r2SCAN+rVV10 predicts that Sr2Au2SbP (P-6m2) has an interband ε2 (3 eV) of 11 and an interband ε2 (5 eV) of 6.6.
r²SCAN predicts that Hf3Al3C (Fd-3m) has an interband ε2 (3 eV) of 17 and an interband ε2 (5 eV) of 9.9.
r2SCAN+rVV10 gives BaAu2BiSb (P4/nmm) an interband ε2 (0.5 eV) of 23, an interband ε2 (0.75 eV) of 24, an interband ε2 (1 eV) of 17, an interband ε2 (1.25 eV) of 16, an interband ε2 (1.5 eV) of 15 and an interband ε2 (2 eV) of 18.
r²SCAN predicts that Pd3AgGa2 (P4/mmm) has an interband ε2 (0.5 eV) of 46, an interband ε2 (0.75 eV) of 31, an interband ε2 (1 eV) of 13, an interband ε2 (1.25 eV) of 13, an interband ε2 (1.5 eV) of 13 and an interband ε2 (2 eV) of 9.6.
r²SCAN predicts that Y2IrSn6 (Cmmm) has an interband ε2 (0.5 eV) of 76, an interband ε2 (0.75 eV) of 48, an interband ε2 (1 eV) of 25, an interband ε2 (1.25 eV) of 20, an interband ε2 (1.5 eV) of 19 and an interband ε2 (2 eV) of 18.
r²SCAN predicts that Ti5MoRh4 (P4/mmm) has an interband ε2 (0.5 eV) of 69, an interband ε2 (0.75 eV) of 47, an interband ε2 (1 eV) of 36, an interband ε2 (1.25 eV) of 34, an interband ε2 (1.5 eV) of 30 and an interband ε2 (2 eV) of 21.
r²SCAN gives MnFe3 (P-6m2) an interband ε2 (0.5 eV) of 40, an interband ε2 (0.75 eV) of 25, an interband ε2 (1 eV) of 18, an interband ε2 (1.25 eV) of 16, an interband ε2 (1.5 eV) of 16 and an interband ε2 (2 eV) of 19.
r²SCAN gives Mg2Ag3Au2 (C2/m) an interband ε2 (3 eV) of 4.9 and an interband ε2 (5 eV) of 3.7.
r²SCAN gives Ba2Zn2In (C2/m) an interband ε2 (3 eV) of 10 and an interband ε2 (5 eV) of 3.6.
r²SCAN predicts that V5CrGa2 (I4/mmm) has an interband ε2 (3 eV) of 22 and an interband ε2 (5 eV) of 8.4.
r²SCAN gives MgCo6Ge6 (Immm) an interband ε2 (3 eV) of 12 and an interband ε2 (5 eV) of 16.
r²SCAN gives Sr2Mg3 (Cmce) an interband ε2 (0.5 eV) of 83, an interband ε2 (0.75 eV) of 53, an interband ε2 (1 eV) of 30, an interband ε2 (1.25 eV) of 18, an interband ε2 (1.5 eV) of 10 and an interband ε2 (2 eV) of 5.5.
r²SCAN predicts that Ti2Nb4Ge5 (Ibam) has an interband ε2 (0.5 eV) of 66, an interband ε2 (0.75 eV) of 48, an interband ε2 (1 eV) of 38, an interband ε2 (1.25 eV) of 27, an interband ε2 (1.5 eV) of 22 and an interband ε2 (2 eV) of 20.
r²SCAN gives CoRhGa2 (Fm-3m) an interband ε2 (0.5 eV) of 16, an interband ε2 (0.75 eV) of 11, an interband ε2 (1 eV) of 16, an interband ε2 (1.25 eV) of 20, an interband ε2 (1.5 eV) of 24 and an interband ε2 (2 eV) of 18.
r²SCAN predicts that HfTaCr4 (F-43m) has an interband ε2 (3 eV) of 20 and an interband ε2 (5 eV) of 7.8.
r²SCAN gives Ca2MgIn8 (P4/mmm) an interband ε2 (3 eV) of 5.9 and an interband ε2 (5 eV) of 3.9.
r2SCAN+rVV10 gives Sr2RhAs (Amm2) an interband ε2 (0.5 eV) of 6.2, an interband ε2 (0.75 eV) of 5.1, an interband ε2 (1 eV) of 4.1, an interband ε2 (1.25 eV) of 5.1, an interband ε2 (1.5 eV) of 15 and an interband ε2 (2 eV) of 17.
r²SCAN gives La3Pt8Zn (R3m) an interband ε2 (0.5 eV) of 69, an interband ε2 (0.75 eV) of 37, an interband ε2 (1 eV) of 28, an interband ε2 (1.25 eV) of 32, an interband ε2 (1.5 eV) of 25 and an interband ε2 (2 eV) of 19.
r²SCAN gives Ca2Au4Al3Ge (P-4m2) an interband ε2 (3 eV) of 5.4 and an interband ε2 (5 eV) of 5.5.
r2SCAN+rVV10 predicts that Y3BiTe2 (Immm) has an interband ε2 (3 eV) of 7.6 and an interband ε2 (5 eV) of 10.
r²SCAN gives SrLaPt2Zn2 (P-3m1) an interband ε2 (0.5 eV) of 46, an interband ε2 (0.75 eV) of 25, an interband ε2 (1 eV) of 28, an interband ε2 (1.25 eV) of 24, an interband ε2 (1.5 eV) of 24 and an interband ε2 (2 eV) of 12.
r²SCAN gives FeNi3 (Pmmn) an interband ε2 (3 eV) of 13 and an interband ε2 (5 eV) of 5.1.
r²SCAN gives YSc2InO (P4/mmm) an interband ε2 (3 eV) of 10 and an interband ε2 (5 eV) of 6.7.
r²SCAN predicts that LaNi3B (Imma) has an interband ε2 (0.5 eV) of 60, an interband ε2 (0.75 eV) of 54, an interband ε2 (1 eV) of 45, an interband ε2 (1.25 eV) of 33, an interband ε2 (1.5 eV) of 31 and an interband ε2 (2 eV) of 23.